Calculated properties

According to r2SCAN, a Ga atom (bonded to 4 O; 2.83 Å from the defect) at interstitial H (charge -1; as a hydroxyl; nearest metals In at 2.7 Å, In at 2.8 Å, In at 2.8 Å, Ga at 2.8 Å and Ga at 2.9 Å) in a-InGaZnO₄ at a low density of 4.75 g/cm³ (remark: not checked against measurements; a learned potential made the glass; it may ionize in a larger cell; metals trap two of the electrons, and in HSE06 such forms are almost never as stable as charge +1; includes a lasting rearrangement of the glass; without the cell's charged background, about 0.2 eV higher per unit of positive charge; with the core hole its sign may differ) has an initial-state Ga 1s binding-energy shift (relative to its element's mean in the defect-free film) of -0.24 eV and an initial-state Ga 1s binding-energy shift (relative to the same atom without the defect) of -0.11 eV.